First-principles data

Task: estimate the r²SCAN+rVV10 result for Bi7AgSb24Se48 in Cm, no. 8.
Answer: theoretical density 6.06 g/cc, E_compound − E_competing phases 30 meV atom⁻¹, cohesive energy (E_coh) 3.01 eV per atom and N(E_F) 0.13 per eV per atom

Q: What does r²SCAN+rVV10 give for the (001) facet of Ta2MnZn2O8 in C2/c, no. 15?
A: The semilocal ionisation potential IP = E_vac − E_V is 5.64 eV and the semilocal electron affinity χ = E_vac − E_C is 3.17 eV.

Task: estimate the r²SCAN+rVV10 result for thortveitite (scandium pyrosilicate).
Answer: bulk modulus K 175 GPa

Q: What does r²SCAN+rVV10 give for Ag4TeS5 in P1, no. 1?
A: The theoretical density is 5.61 g/cc, the E_compound − E_competing phases is 84 meV atom⁻¹ and the cohesive energy (E_coh) is 3.05 eV per atom.